DFT results

Formula & Symmetry & Case & Functional & Remark & Result \\
\hline
rutile GeO2 & P42/mnm & Zr on Ge's site & r²SCAN with HSE06 band edges + a polaron self-interaction correction & less sure for a partly filled d or f shell; the host's gap may be too narrow & (+/0) charge transition level above the VBM 0.13 eV; (+/0) charge transition level below the CBM 3.63 eV \\
ScAl$_7$N$_8$ & Cm & Cr-on-Sc substitution, ordered alloy & HSE & less sure for a partly filled d or f shell; a charge may not be stable; the host's gap may be too narrow; this method missed its lab check & (-/2-) charge transition level above the VBM 5.18 eV; (-/2-) charge transition level below the CBM 0.20 eV \\
rhombohedral AlF$_3$ & - & interstitial Cr atom & HSE & a lower state may be missing; less sure for a partly filled d or f shell; a charge may not be stable; the host's gap may be too narrow; the guest may have taken a host atom's site; this method missed its lab check & (-/2-) charge transition level above the VBM 10.48 eV; (-/2-) charge transition level below the CBM 0.05 eV \\
corundum (Al$_2$O$_3$) & - & Os-on-Al substitution, total spin moment of 3 μB in the +2 charge state and 2 μB in the +1 charge state & HSE & - & (2+/+) charge transition level above the VBM 2.26 eV; (2+/+) charge transition level below the CBM 5.85 eV \\